Calculated properties

| Formula | Symmetry | Case | Method | Workfunction [eV] | measured |
|---|---|---|---|---|---|
| MnPd5 (0001) surface | P-62m, #189 | outermost layer MnPd2, subsurface 3 Pd | DFT-r2SCAN | 4.84 | - |
| Sc2Mg2Ag2AuZn | P-4m2 | (001) surface, ending in ScMg over AgZn | DFT-r2SCAN | 3.48 | - |
| Ho5Mg24 (211) surface | I-43m, #217 | outermost layer Mg, subsurface 2 Mg and 2 Mg | DFT-r2SCAN | 3.58 | - |
| Nb9PdAs7 (10-10) surface | P-6, #174 | outermost layer Nb, subsurface Pd and NbAs | DFT-r2SCAN | 3.95 | - |
| Ca6Al7O16 (C12A7 electride) | I-43d, #220 | (211) slab, outermost layer O, subsurface O and Ca | DFT-r2SCAN | 3.29 | Ca6Al7O16 (I-43d): work function 2.4 eV (crystalline C12A7 electride) |
| NbRhIr2 (100) surface | P4/mmm, #123 | outermost layer RhIr, subsurface NbIr | DFT-r2SCAN | 4.70 | - |
| V4W4Mo3 (80-1) surface | C2/m, #12 | outermost layer V4W4Mo3, subsurface V4W4Mo3 | DFT-r2SCAN | 4.76 | - |
| Sr8Al7 | P213 | (111) surface, ending in 3 Al over 3 Al and 3 Al | DFT-r2SCAN | 3.57 | - |
| Ti4VRh3 | I4/mmm | (101) surface, ending in Rh over Ti and V | DFT-r2SCAN | 4.41 | - |
| MgCrPd6 | P4/mmm | (001) surface, ending in MgPd over 2 Pd | DFT-r2SCAN | 4.33 | - |
| BaAg2Sn2 | I4/mmm | (101) surface, ending in Ba over Ag | DFT-r2SCAN | 1.92 | - |
| TiAu2 (101) surface | I4/mmm, #139 | outermost layer Au, subsurface Au | DFT-r2SCAN | 4.56 | - |
| cubic Laves phase GdMg2 (111) surface | - | outermost layer half a layer of Gd, subsurface Mg | DFT-r2SCAN | 3.33 | - |
| Au4In (001) surface | C2/m, #12 | outermost layer half a layer of In, subsurface Au | DFT-r2SCAN | 4.60 | - |
| V2Ru | I4/mmm | (101) surface, ending in V over Ru | DFT-r2SCAN | 3.70 | - |
| CaTaRh2 | P4/mmm | (100) surface, ending in 2 Rh over CaTa | DFT-r2SCAN | 3.92 | - |
| V3Se4 (40-1) surface | C2/m, #12 | outermost layer Se, subsurface VSe (out of VSe2) and V | DFT-r2SCAN | 5.44 | - |
| Au2InSn | Pmmn | (011) surface, ending in Sn over 2 Au | DFT-r2SCAN | 4.56 | - |
| Ta2Mo2C3 (201) surface | C2/m, #12 | outermost layer Mo, subsurface C | DFT-r2SCAN | 3.98 | - |
| CaPtSi3 (100) surface | I4mm, #107 | outermost layer CaPtSi3, subsurface CaPtSi3 | DFT-r2SCAN | 4.13 | - |
| Co5Ga (010) surface | C2/m, #12 | outermost layer CoGa, subsurface 2 Co | DFT-r2SCAN | 4.35 | - |
| ZrVGe (101) surface | I4/mmm, #139 | outermost layer half a layer of Zr, subsurface Ge | DFT-r2SCAN | 3.86 | - |
| ordered Mn2Ga0.5Al0.5 (1-10) surface | P-1, #2 | outermost layer 2 Mn, subsurface 2 Mn | DFT-r2SCAN | 3.97 | - |
| UAs2 (uranium diarsenide) | P4/nmm, #129 | (101) slab, outermost layer As, subsurface As and U | DFT-r2SCAN | 4.93 | - |
| ZrNi2Al5 (101) surface | I4/mmm, #139 | outermost layer Al, subsurface Al and Ni | DFT-r2SCAN | 4.29 | - |
| Nd2BiN (001) surface | P4/nmm, #129 | outermost layer Nd, subsurface Bi | r²SCAN+rVV10 | 3.82 | - |
| Hf8C5N3 (10-11) surface | R-3m, #166 | outermost layer half a layer of Hf, subsurface C3N | DFT-r2SCAN | 3.50 | - |
| 2H-BaNiO3 | P63/mmc | (20-21) surface, ending in half a plane of Ni over O | r²SCAN+U | 5.34 | - |
| CuIn3As2Se2 (101) surface | P-4m2, #115 | outermost layer As, subsurface In and Se | r²SCAN+rVV10 | 5.45 | - |
| La2GeS | I41/amd | (100) surface, ending in La2GeS over La2GeS | r²SCAN+rVV10 | 3.27 | - |
| UCoGa | P-62m | (11-21) surface, ending in 2 Co over 2 U | DFT-r2SCAN | 3.17 | - |
| YPdPt2 (001) surface | P4/mmm, #123 | outermost layer half a layer of Pt, subsurface YPd | DFT-r2SCAN | 4.80 | - |